{"formula": "α-cristobalite SiO2(101) with 4.9 single silanols per nm²", "case": "C atom (in C6H17N3Sn; bonded to 3 H and N; one of 5 alike) of the adsorbed product of the step O-Sn(NMe2)3* + H → O-Sn(NMe2)2(NMeCH2)* + H2 (earlier: Sn(NMe2)4 binds at O-H and loses NMe2 as HNMe2), coverage 0.61 per nm²", "xc": "PBEsol ΔSCF on r2SCAN+rVV10 geometries", "remark": "not checked against measurements; the product may have lower forms", "carbon 1s binding energy minus that of carbon bonded to 3 hydrogen atoms and one nitrogen atom in gaseous Sn(NMe2)4 [eV]": 0.39}